Simulation summary

Ta2Ag2C in R-3m, No. 166
functional: hybrid DFT (HSE06)
volume per atom: 15.6 Å^3/atom